formula, case, theory, remark, result
EtCpH adsorbed on Ni/Si-terminated NiSi(111), EtCpH: 1-ethylcyclopentadiene, RPBE//rev-vdW-DF2, the same calculation in rev-vdW-DF2 missed its lab check, adsorption energy (negative values indicate binding) -0.58 eV; E_form using CH₄ gas and H₂ gas as references 7.37 eV
MoO₂Cl₂ adsorbate on Mo(110), -, RPBE//rev-vdW-DF2, the same calculation in rev-vdW-DF2 missed its lab check, "adsorption energy (negative values indicate binding) -2.88 eV; ΔE_form (ref. Mo(s), HCl(g), H₂O(g), H₂(g)) -3.62 eV"
"pyridine adsorbed on Si(111), with one H on each top Si atom", "non-dissociative adsorption, θ = 0.87 nm⁻²", RPBE-D3//r2SCAN+rVV10, not checked against measurements, E_ads (negative for stable adsorption) -0.31 eV
NH3 adsorbed on Ru(0001) precovered with 1.3 dmbd per nm², "1.59 nm² cell, dmbd: 2,3-dimethylbutadiene", r2SCAN+rVV10//rev-vdW-DF2, the same calculation in rev-vdW-DF2 missed its lab check on clean surfaces, adsorption energy (negative values indicate binding) -1.08 eV
"SiH₄ on (1×1)-H/Co(0001), H at fcc sites", "non-dissociative adsorption, θ = 1.19 nm⁻²", rev-vdW-DF2, not checked against measurements, E_ads (negative for stable adsorption) -0.19 eV
acetylacetone (enol) adsorbed on bare monoclinic HfO2(-111), "non-dissociative adsorption, θ = 0.76 nm⁻²", HSE06-D3//r2SCAN+rVV10, "at best metastable, as a reacted form is lower in r2SCAN+rVV10", E_ads (negative for stable adsorption) -2.23 eV
ZrCl₄/GaAs(110) adsorption system with a bare substrate, "non-dissociative adsorption, θ = 0.74 nm⁻²", r2SCAN+rVV10, this method missed its lab check, E_ads (negative for stable adsorption) -1.24 eV
H₂ adsorbed on the clean α-Al₂O₃(0001) surface, "non-dissociative adsorption, θ = 0.73 nm⁻²", r2SCAN+rVV10, -, E_ads (negative for stable adsorption) -0.23 eV
NH₂ adsorbate on 4H-SiC(0001) with a complete Si–OH termination layer, "non-dissociative adsorption, θ = 1.02 nm⁻²", rev-vdW-DF2//r2SCAN+rVV10, not checked against measurements; an idealized termination, E_ads (negative for stable adsorption) -0.36 eV
SO₂ precursor or reactant on an unpassivated monoclinic ZrO₂(1̄11) surface, "non-dissociative adsorption, θ = 0.75 nm⁻²", ωB97M-V//r2SCAN+rVV10, not checked against measurements, E_ads (negative for stable adsorption) -2.49 eV
C2H4 adsorbed on bare anatase TiO2(101), "coverage 0.86 per nm², intact", r2SCAN+rVV10, -, E_ads (negative for stable adsorption) -0.58 eV
"atomic O/Cu(100), clean surface", adsorbate loading of 0.99 per nm², RPA@PBEsol//r2SCAN+rVV10, -, E_ads (negative for stable adsorption) -4.64 eV
HfCl₄ on CH₃-passivated amorphous SiO₂ with 4.1 Si-bound CH₃ groups per square nanometre, "non-dissociative adsorption, θ = 0.69 nm⁻²", r2SCAN+rVV10, "not checked against measurements; one small patch, and a learned potential made the glass; at best metastable, as a reacted form is lower in r2SCAN+rVV10", E_ads (negative for stable adsorption) -0.93 eV
RuO₄ on a suspended single layer of MoS₂, "non-dissociative adsorption, θ = 0.72 nm⁻²", HSE06-D3//r2SCAN+rVV10, not checked against measurements, E_ads (negative for stable adsorption) -0.54 eV
"SF₄ on H-terminated Si₀.₅Ge₀.₅(100)-(2×1), with one H per dimer atom", "non-dissociative adsorption, θ = 0.82 nm⁻²", rev-vdW-DF2//r2SCAN+rVV10, "not checked against measurements; one random arrangement of the alloy; at best metastable, as a reacted form is lower in r2SCAN+rVV10", E_ads (negative for stable adsorption) -0.26 eV
adsorbed CH₃ on the Al-terminated γ-TiAl(110) surface, -, optB88-vdW//rev-vdW-DF2, the same calculation in rev-vdW-DF2 missed its lab check, adsorption energy (negative values indicate binding) -1.89 eV; E_form using CH₄ gas and H₂ gas as references 0.52 eV
SiHI₃ on the Si-terminated (111) surface of NiSi₂, -, rev-vdW-DF2, this method missed its lab check, "adsorption energy (negative values indicate binding) -0.69 eV; energy of formation from HI(g), SiH₄(g) and H₂(g) -2.71 eV"
"SiMe3Cl adsorbed on fluorinated β-Ga2O3(010), with 2.9 terminal F and 8.7 bridging F per nm²", "non-dissociative adsorption, θ = 0.73 nm⁻²", HSE06-D3//r2SCAN+rVV10, "not checked against measurements; the surface is metastable, as it has a lower form; at best metastable, as a reacted form is lower in r2SCAN+rVV10", E_ads (negative for stable adsorption) -1.00 eV
SiBrI3 adsorbed on Si-terminated tetragonal MoSi2(112), -, r2SCAN+rVV10//rev-vdW-DF2, the same calculation in rev-vdW-DF2 missed its lab check, "adsorption energy (negative values indicate binding) -0.81 eV; formation energy referenced to gas-phase HBr, SiH₄, HI and H₂ -3.65 eV"
Al[N(CH₃)₂]3 adsorbed on RuAl(100) terminated by a layer of Al atoms, -, rev-vdW-DF2, this method missed its lab check, "adsorption energy (negative values indicate binding) -2.96 eV; ΔE_form (ref. Al(s), CH₄(g), NH₃(g), H₂(g)) 2.01 eV"
Ge(100)-(2×1) with one H on each dimer atom and adsorbed HCl, "non-dissociative adsorption, θ = 0.78 nm⁻²", RPA+rSE@PBEsol//r2SCAN+rVV10, not checked against measurements, E_ads (negative for stable adsorption) -0.20 eV
NH₃ + bare TiN(111) (Ti-terminated) system, "non-dissociative adsorption, θ = 1.08 nm⁻²", vdW-DF2, the same calculation in r2SCAN+rVV10 missed its lab check, E_ads (negative for stable adsorption) -0.96 eV
OH on clean Rh(111), "non-dissociative adsorption, θ = 1.01 nm⁻²", rev-vdW-DF2, the same calculation in r2SCAN+rVV10 missed its lab check, E_ads (negative for stable adsorption) -3.12 eV
adsorbed RuO₄ on a fluorinated wz-ZnO (101̄0) surface carrying 11.9 F atoms per nm², "non-dissociative adsorption, θ = 0.75 nm⁻²", r2SCAN+rVV10, "not checked against measurements; the surface is metastable, as it has a lower form", E_ads (negative for stable adsorption) -0.73 eV
aniline adsorbed on bare β-Si3N4(0001), "non-dissociative adsorption, θ = 0.67 nm⁻²", CCSD(T)-corrected RPA+rSE//r2SCAN+rVV10, "not checked against measurements; the surface is metastable, as it has a lower form", E_ads (negative for stable adsorption) -4.31 eV
atomic N adsorbed on bare C54-TiSi2(001), coverage 0.64 per nm², rev-vdW-DF2, "not checked against measurements; may include a relaxation of the slab itself; the thin slab distorts; the surface is metastable, as it has a lower form", "E_ads (negative for stable adsorption) -6.87 eV; adsorption energy per half N₂ molecule consumed, free N₂ as reference -1.71 eV"
vtms adsorbed on Al-terminated θ-CuAl2(001), "vtms: vinyltrimethylsilane, SiC5H12", optB88-vdW//rev-vdW-DF2, the same calculation in rev-vdW-DF2 missed its lab check, "adsorption energy (negative values indicate binding) -1.58 eV; energy of formation from CH₄(g), SiH₄(g) and H₂(g) 1.50 eV"
"atomic Cl adsorbed on bare diamond(100), with symmetric dimers (2×1)", adsorbate loading of 0.99 per nm², ωB97M-V//r2SCAN+rVV10, the same calculation in r2SCAN+rVV10 missed its lab check, "E_ads (negative for stable adsorption) -2.98 eV; adsorption energy per half Cl₂ molecule consumed, free Cl₂ as reference -1.73 eV"
F-precovered Ir(211) (11.0 F per nm²) with adsorbed N₂, periodic surface cell of 1.09 square nanometres, optB88-vdW//rev-vdW-DF2, "the same calculation in rev-vdW-DF2 missed its lab check on clean surfaces; the layer rearranges into a higher form than its reference, and a lower one may exist", adsorption energy (negative values indicate binding) -0.14 eV; adsorption energy relative to that on the clean surface (positive = destabilized) 0.81 eV
N2 adsorbed on Si-terminated ZrSi2(021) (axes c < a < b), -, optB88-vdW//rev-vdW-DF2, the same calculation in rev-vdW-DF2 missed its lab check, adsorption energy (negative values indicate binding) -0.38 eV; E_form using NH₃ gas and H₂ gas as references 1.17 eV
"RuCp2 adsorbed on GaN(0001), with OH on three in four of the top Ga atoms and H2O on the rest", "coverage 0.95 per nm², intact", rev-vdW-DF2//r2SCAN+rVV10, "not checked against measurements; the slab has an unscreened polarization field; the surface is metastable, as it has a lower form", E_ads (negative for stable adsorption) -0.46 eV